{"compound": "CaNiCuSi", "space_group": "P-6m2", "method": "SCAN", "remark": "doubtful: it includes the strain energy of another functional's geometry", "E_form [eV per atom]": -0.4}
{"compound": "In3Ga3Sb2P4", "space_group": "Cm", "method": "optB88-vdW", "remark": "doubtful: it includes the strain energy of another functional's geometry", "E_form [eV per atom]": -0.2}
{"compound": "Hf2TiCN2", "space_group": "Imm2", "method": "HSE06", "remark": "doubtful: it includes the strain energy of another functional's geometry", "E_form [eV per atom]": -1.6}
{"compound": "FrYS2", "space_group": "P6_3/mmc", "method": "PBEsol", "E_form [eV per atom]": -1.9}
{"compound": "MgGaAlS3Te", "space_group": "P1", "method": "PET-OMAD-S+D3(BJ) (machine-learned potential)", "E_form [eV per atom]": -0.9}
{"compound": "FrKTiCl6", "space_group": "F-43m", "method": "optB86b-vdW", "remark": "doubtful: it includes the strain energy of another functional's geometry", "E_form [eV per atom]": -2.0}
{"compound": "SnC2N2Te2", "space_group": "P-1", "method": "r²SCAN+rVV10", "E_form [eV per atom]": 0.4}
{"compound": "LiLuS2", "space_group": "I4_1/amd", "method": "LDA", "E_form [eV per atom]": -2.0}
{"compound": "Ag2HgSnS2Se2", "space_group": "C2", "method": "PBEsol", "E_form [eV per atom]": -0.2}
{"compound": "Ag4TiTe4", "space_group": "I-42m", "method": "r2SCAN", "E_form [eV per atom]": -0.3}
{"compound": "Pt3Se4TeS", "space_group": "Cm", "method": "r²SCAN+D3(BJ)", "E_form [eV per atom]": -0.4}
{"compound": "Al2Ge2O7", "space_group": "C2/m", "method": "WC", "remark": "doubtful: it includes the strain energy of another functional's geometry", "E_form [eV per atom]": -2.2}
{"compound": "Ga7N3SbAs3", "space_group": "R3", "method": "HSE06", "E_form [eV per atom]": -0.2}
{"compound": "SrAlGaGe2O8", "space_group": "P3", "method": "WC", "remark": "doubtful: it includes the strain energy of another functional's geometry", "E_form [eV per atom]": -2.2}
{"compound": "IrPSe", "space_group": "Pmn2_1", "method": "r²SCAN-L", "E_form [eV per atom]": -0.6}
{"compound": "HgSn2ZnSe4", "space_group": "C2/m", "method": "PBEsol", "E_form [eV per atom]": -0.3}
{"compound": "RbRhTe2", "space_group": "R3m", "method": "MS1", "E_form [eV per atom]": -0.7}
{"compound": "Tl6MoO12", "space_group": "R-3", "method": "PBEsol", "E_form [eV per atom]": -1.0}
{"compound": "GaAl4Sb5", "space_group": "I-4m2", "method": "MACE-MPA-0 (machine-learned potential)", "E_form [eV per atom]": -0.2}
{"compound": "Ba2CdBi2", "space_group": "Cmc2_1", "method": "WC", "E_form [eV per atom]": -0.8}
{"compound": "Cs2CdMgI2Br4", "space_group": "I4/mmm", "method": "r²SCAN+SOC", "remark": "doubtful: it includes the strain energy of another functional's geometry", "E_form [eV per atom]": -1.6}
{"compound": "Zn4HgO5", "space_group": "I4/m", "method": "HSE06", "E_form [eV per atom]": -1.1}
{"compound": "Fe6Al3VSi2", "space_group": "Cmmm", "method": "r2SCAN", "E_form [eV per atom]": -0.3}
{"compound": "PtAlSn", "space_group": "F-43m", "method": "HSE06", "E_form [eV per atom]": -0.8}
{"compound": "SrFeIrP2", "space_group": "I-4m2", "method": "HSE06", "E_form [eV per atom]": -0.7}
{"compound": "NaLi2TaSSe3", "space_group": "Cm", "method": "SCAN", "remark": "doubtful: it includes the strain energy of another functional's geometry", "E_form [eV per atom]": -1.2}
{"compound": "Ga2SSeTe", "space_group": "Cm", "method": "r2SCAN", "E_form [eV per atom]": -0.6}
{"compound": "SrH4O2BrCl", "space_group": "Cm", "method": "MS1", "E_form [eV per atom]": -1.5}
{"compound": "TaCo2Ni", "space_group": "P4/mmm", "method": "PET-OMat-S (machine-learned potential)", "E_form [eV per atom]": -0.3}
{"compound": "Al2Si2S3O3", "space_group": "P1", "method": "HSE06", "E_form [eV per atom]": -1.7}
{"compound": "In2GaP2Sb", "space_group": "P3m1", "method": "r2SCAN", "E_form [eV per atom]": -0.2}
{"compound": "NaRbKAs", "space_group": "F-43m", "method": "AM05", "E_form [eV per atom]": -0.2}